DFT results

Q: What does r2SCAN with spin–orbit coupling give for Pd8Pt2Cu (C2/m)?
A: The MAE per unit volume is 1.34 MJ/m³ and the magnetocrystalline energy is 0.14 meV per magnetic atom.

Q: What does r2SCAN with spin–orbit coupling give for CaCo<sub>4</sub>P<sub>2</sub> (#136)?
A: The MAE per unit volume is 1.81 MJ/m³ and the magnetocrystalline energy is 0.25 meV per magnetic atom.

Q: What does r2SCAN with spin–orbit coupling give for MnSc2Se4 (C2/m)?
A: The MAE per unit volume is 0.038 MJ/m³ and the magnetocrystalline energy is 0.038 meV per magnetic atom.

Task: estimate the r2SCAN with spin–orbit coupling result for Fe<sub>3</sub>Co<sub>3</sub>Ga<sub>2</sub> (#47).
Answer: MAE per unit volume 0.58 MJ/m³, magnetocrystalline energy 0.057 meV per magnetic atom, anisotropy field 0.98 T, magnetic hardness parameter κ 0.57 and upper limit of the energy product 449 kJ/m³

Task: estimate the r2SCAN with spin–orbit coupling result for Fe<sub>2</sub>PdPt<sub>8</sub> (#12).
Answer: MAE per unit volume 1.21 MJ/m³, magnetocrystalline energy 0.62 meV per magnetic atom, anisotropy field 4.5 T, magnetic hardness parameter κ 1.81 and upper limit of the energy product 92 kJ/m³

Q: What does r2SCAN with spin–orbit coupling give for GdP<sub>5</sub> (#11)?
A: The MAE per unit volume is 0.20 MJ/m³ and the magnetocrystalline energy is 0.16 meV per magnetic atom.

Q: What does r2SCAN with spin–orbit coupling give for Y3MnAlS7 (P63)?
A: The MAE per unit volume is -0.071 MJ/m³ and the magnetocrystalline energy is -0.11 meV per magnetic atom.

Task: estimate the r2SCAN with spin–orbit coupling result for LaMnPt2 (R-3m).
Answer: MAE per unit volume 1.36 MJ/m³ and magnetocrystalline energy 0.72 meV per magnetic atom